First-principles data

crystal & space group & theory & calculated smallest direct gap [eV] \\
\hline
tetragonal Al$_{2}$GeSb$_{2}$ & I4$_{1}$md & r2SCAN+rVV10 & 0.53 \\